Within r2SCAN+rVV10 + harmonic transition-state theory on rescaled rev-vdW-DF2 geometries and vibrations, H diffusion toward the bulk at the tetragonal WSi2(112) surface with Si termination (the most weakly bound atom of an adsorbed layer of 9.7 H atoms/nm² (8 per cell), with the others left on the surface, from its most stable site on the surface to that up to 2.15 Å deep, no tunneling) (remark: not checked against measurements) is found to have a log₁₀[k(200 °C)/s⁻¹] of -5.9, a log₁₀[k(300 °C)/s⁻¹] of -2.6 and a log₁₀[k(400 °C)/s⁻¹] of -0.3.

the gas-phase ion-pair formation e⁻ + ZnEt(OiPr) → ZnEt⁻ + OiPr⁺ (rearranged) + e⁻ was studied in B2GP-PLYP-D3(BJ)//ωB97X-D3(BJ) (remark: not checked against measurements), where its 0 K thermochemical limit for the reaction equals 8.67 eV.

The reaction GeH4(g) → GeH3* + H* (dissociative adsorption) at the two atoms of one dimer (bare Si and bare Si) on clean Ge(001)-2×1, with its top layer of Si (2.56 nm² cell) was studied in r2SCAN+rVV10 (remark: this method missed its lab check on barriers), where its transition-state energy relative to the adsorbed state equals 0.31 eV, its transition-state energy relative to the separated reactants equals -0.15 eV, its activation energy of the reverse reaction equals 2.27 eV and its max(Ej − Ei) over all states i and later states j of the reaction path equals 0.31 eV.

An O atom (neighbours Zn at 2.00 Å (which has 5 O), In at 2.10 Å (4 O), In at 2.30 Å (5 O), In at 2.31 Å (5 O); 2.6 Å from the defect) at an O vacancy (charge 0; the missing O was bonded to 1 In, 1 Ga and 1 Zn; nearest metals Ga at 1.6 Å, Zn at 1.7 Å, In at 2.3 Å, In at 3.0 Å and Zn at 3.1 Å) in amorphous mixed oxide of indium, gallium and zinc in the atomic proportions 4:2:3 was studied in LAK ΔSCF on r2SCAN geometries (remark: not checked against measurements; a learned potential made the glass), where its O 1s binding energy relative to the average for oxygen in the defect-free film equals -0.04 eV.

the aqueous ligand exchange [Fe(H2O)6]³⁺ + C7H3NO4²⁻ → [Fe(C7H3NO4)(H2O)3]⁺ + 3 H2O (ligand, in any protonation state: dipicolinate) was studied in ωB97M-V/SMD//B3LYP-D4 with 12 explicit outer waters (remark: this method missed its lab check; the method's mean absolute error on like measurements is 1.8 log units; a structure keeps a stray imaginary mode), where its log stability constant (log₁₀ K) at 25 °C equals 15.2 and its standard Gibbs free energy of reaction at 25 °C equals -86.6 kJ mol⁻¹.

the K adatom defect in free-standing monolayer h-BN was studied in rev-vdW-DF2 (remark: not checked against measurements), where its ΔHf(q = 0) vs bcc K equals 0.63 eV.

Within r²SCAN, an As-for-Al substitution in wurtzite AlN (P6_3mc) (charge +2) (remark: such values missed their lab check) is found to have an initial-state contribution to the N 1s XPS binding-energy shift from the pristine crystal, averaged over 4 atoms 1.8 Å from the defect centre of 2.69 eV and an initial-state N 1s core-level binding energy shift relative to the pristine crystal for an atom 3.1 Å from the defect center of 0.98 eV.

The H interstitial in zinc-blende AlP was studied in r2SCAN with HSE06 band edges, where its maximum stable charge state, q_max equals 1 e and its lowest stable defect charge state equals -1 e.

CH3OH* → CH3* + OH* on the Sc/Si-terminated ScSi(010) surface (lattice parameters c < a < b) was studied in harmonic transition-state theory on rev-vdW-DF2 (remark: this method missed its lab check on barriers; the program warned about an electronic state), where its decadic logarithm of the forward rate coefficient in s⁻¹ at 200 °C equals 4.8, its decadic logarithm of the forward rate coefficient in s⁻¹ at 300 °C equals 6.2, its decadic logarithm of the forward rate coefficient in s⁻¹ at 400 °C equals 7.1 and its lg(k_rev/s⁻¹) at 300 °C, site-normalised, unit coverages equals -11.3.

A Ti vacancy in Ti5Si3 (P6_3/mcm) (site of multiplicity 4 and symmetry 3.2) was studied in r²SCAN, where its relaxation volume V_rel calculated with a supercell of 144 lattice sites equals -5.6 Å3.

the reaction AlH(CH3)2I* + TiI3* → Al(CH3)2I* + TiHI3* on Al-terminated Al3Ti(110) was studied in optB88-vdW//rev-vdW-DF2 (remark: the same calculation in rev-vdW-DF2 missed its lab check; a bond is so stretched that an adsorbate may be little more than its pieces; the saddle is only one stage's, and another may be higher; the barrier may be far too high, as the path may not begin at the reactant's lowest pose; DFT didn't follow the whole path), where its ΔE‡ from the separately adsorbed reactants equals 0.37 eV.

the manganese-containing Σ = 5 (001) twist boundary in face-centred cubic Rh (substituting for Rh, 2.77 solute atoms per nm²) was studied in LDA, where its Mn solute magnetic moment equals 3.39 μ_B.

Within r²SCAN, an O vacancy with added NH near the interface of amorphous Al2O3 on amorphous InGaZnO4 (0.7 Å into the amorphous InGaZnO4 from interface 2) (remark: one site in one model; a lower structure may be missing; not checked against measurements) is found to have a ΔE_pass vs. gas-phase N2 and H2 molecules, negative if exothermic, EF at the mid-gap of a-InGaZnO4 of 0.24 eV and an energy change on passivating with NH3 and liberating H2 (negative if exothermic), EF at mid-gap of amorphous InGaZnO4 of 1.23 eV.

t-HfO2:Mg (P42/nmc) with 3.12% Mg on the cation sublattice and 1.56% charge-compensating V_O on the O sublattice (clamped to the polar phase's (001) plane at 0% biaxial strain, in its own lowest orientation, one quasi-random Hf31MgO63 cell) was studied in r2SCAN+rVV10 (remark: not checked against measurements; the tetragonal cell is distorted, and is tetragonal only on average), where its calculated Eg (counting any defect levels) equals 4.62 eV.

Within PBEsol with a finer k-mesh on r2SCAN+rVV10 geometries, a short-circuited thin-film capacitor of (001)-oriented P4mm BaTiO3 contacted by the SrO planes of two SrRuO3(001) electrodes (17 cation planes thick, ending in TiO2, at -0.6% biaxial strain, cubic perovskite SrRuO3 strained to fit the film, abrupt single-domain model) (remark: the same calculation in HSE06 missed its lab check; sensitive to spin; a band edge may be pinned at the Fermi level) is found to have an electron SBH at the interface on the tail side of the polarization vector of 0.92 eV, an n-type SBH (polarization into the interface) of 0.12 eV, a Schottky barrier for holes ΦBp (P away from the contact) of 0.90 eV and a hole barrier height for polarization directed toward the interface of 1.70 eV.

Within r2SCAN+rVV10//rev-vdW-DF2, an adlayer of CO on Pt(111) (1.29 nm² cell) (remark: the surface itself rearranges; a forced packing, past saturation) is found to have a mean adsorption energy (per adsorbate, negative for favorable adsorption) at a surface density of 15.5 nm⁻² of -1.08 eV.

polar orthorhombic (Pca21) HfO2 with Sm on 18.8% of the cation sites and compensating vacancies on 4.69% of the O sites (stress-free, one quasi-random Hf26Sm6O61 cell, single domain, axis 1 the long one and 3 along the polarization as counted from fluorite) was studied in r²SCAN (remark: not checked against measurements; the polar phase is strongly distorted), where its 33 component of the piezoelectric strain tensor d equals -1.1 pm/V, its 31 component of the piezoelectric strain tensor d equals -1.1 pm/V, its 32 component of the piezoelectric strain tensor d equals -0.7 pm/V, its 15 component of the piezoelectric strain tensor d equals 2.4 pm/V, its 24 component of the piezoelectric strain tensor d equals 7.7 pm/V and its d33,f piezo coefficient of a clamped thin film (c-axis direction) equals -1.47 pm/V.

the reaction cyclo[C(CHCH2)CHCHCHCH]* → cyclo[C(CCH2)CHCHCHCH]* + H* on Al/Ir-terminated IrAl(110) was studied in harmonic transition-state theory on rev-vdW-DF2 (remark: this method missed its lab check on barriers), where its decadic logarithm of the forward rate coefficient in s⁻¹ at 200 °C equals 3.7, its decadic logarithm of the forward rate coefficient in s⁻¹ at 300 °C equals 5.4, its decadic logarithm of the forward rate coefficient in s⁻¹ at 400 °C equals 6.5 and its lg(k_rev/s⁻¹) at 300 °C, site-normalised, unit coverages equals 7.2.

*AlHI2 → *AlI2 + *H on Al3Ta(110) (Al-terminated) was studied in harmonic transition-state theory on optB88-vdW//rev-vdW-DF2 (remark: the same calculation in rev-vdW-DF2 missed its lab check on barriers), where its decadic logarithm of the forward rate coefficient in s⁻¹ at 200 °C equals 6.4, its decadic logarithm of the forward rate coefficient in s⁻¹ at 300 °C equals 7.7, its decadic logarithm of the forward rate coefficient in s⁻¹ at 400 °C equals 8.6 and its log10 of the reactive sticking coefficient at 300 °C equals 0.0.

Within rev-vdW-DF2, alpha-B is found to have a closest B–B separation of 1.666 Å.

Within r²SCAN, rock salt GaN with Mg on 25% of the cation sites and Ti on 25% of the cation sites (stress-free, one quasi-random Ga24Mg12Ti12N48 cell) (remark: not checked against measurements) is found to have a lattice constant a of 4.256 Å.

Within binary-encounter-Bethe (BEB) theory on Hartree-Fock orbitals with an ωB97M-V threshold, gaseous GeS2 (name: germanium disulfide) (remark: not checked against measurements) is found to have an electron-impact total ionization cross section (TICS) at 100 eV of 9.51 Å², an electron-impact total ionization cross section (TICS) at 200 eV of 6.97 Å², an electron-impact total ionization cross section (TICS) at 500 eV of 3.84 Å² and an electron-impact total ionization cross section (TICS) at 1000 eV of 2.27 Å².

Within rev-vdW-DF2//r2SCAN+rVV10, the reaction OH* + Hthd → thd* + H2O (Hthd = 2,2,6,6-tetramethyl-3,5-heptanedione (enol)) on amorphous SiO2 surface with an OH density of 4.1 nm⁻² (1.45 nm² cell) (remark: not checked against measurements; one patch of a glass that a learned potential made; the slab has a lower form) is found to have an energy of the adsorbed products relative to the separated reactants of -0.45 eV, a ΔE_rxn (separated reactants → separated products) of -0.11 eV and an energy cost of desorbing the volatile by-product of 0.34 eV.

Within optB88-vdW//rev-vdW-DF2, the reaction RhCl3* + Si* → RhCl2* + SiCl* on Si-terminated MnP-type RhSi(011) (axes b < a < c) (remark: the same calculation in rev-vdW-DF2 missed its lab check; the saddle has no imaginary mode on a rigid slab; the barrier may be too low, as DFT didn't follow the whole path) is found to have a ΔE‡ from the separately adsorbed reactants of 0.24 eV.